First-principles data

With r²SCAN+U, we obtain for rutile CrO2 (space group P42/mnm) a G-modulus of 118 GPa and an E-modulus of 306 GPa.
With r²SCAN+U, we obtain for SrLaMoTcO$_6$ (space group P2$_1$, no. 4) a G-modulus of 75 GPa and an E-modulus of 198 GPa.
Calculations on LiSbS$_2$ (space group R$\bar{3}$m, no. 166) with DFT (r2SCAN) yield a G-modulus of 29 GPa and an E-modulus of 73 GPa.
Calculations on CuBO$_2$ (space group I$\bar{4}$m2, no. 119) with DFT (r2SCAN) yield a G-modulus of 85 GPa and an E-modulus of 226 GPa.
With DFT (r2SCAN), we obtain for SrLa$_4$Pb$_2$GeBi (space group C2/m, no. 12) a G-modulus of 19 GPa and an E-modulus of 51 GPa.
Calculations on CdBe$_4$Te$_5$ (space group I$\bar{4}$m2, no. 119) with r²SCAN+rVV10 yield a G-modulus of 32 GPa and an E-modulus of 81 GPa.
With DFT (r2SCAN), we obtain for Sc$_2$Zr$_3$Sn$_3$B (space group P6$_3$/mcm, no. 193) a G-modulus of 76 GPa and an E-modulus of 182 GPa.
Calculations on brookite titania (space group Pbca, no. 61) with DFT (r2SCAN) yield a G-modulus of 90 GPa and an E-modulus of 236 GPa. In the lab, TiO2 (rutile, P42/mnm) shows a shear modulus of 111 GPa and a Young's modulus of 277 GPa.
With r²SCAN+rVV10, we obtain for ordered CsSn$_{0.5}$Si$_{0.5}$Te$_2$ (space group P2$_1$/c, no. 14) a G-modulus of 8 GPa and an E-modulus of 20 GPa.
Calculations on Na5Pr4Ge4O16F (space group I-4) with DFT (r2SCAN) yield a G-modulus of 38 GPa and an E-modulus of 99 GPa.
With r²SCAN+U, we obtain for Mg$_3$VO$_4$ (space group I4/mmm, no. 139) a G-modulus of 128 GPa and an E-modulus of 307 GPa.
Calculations on ZrNbBi$_2$ (space group P4mm, no. 99) with r²SCAN+D4 yield a G-modulus of 12 GPa and an E-modulus of 32 GPa.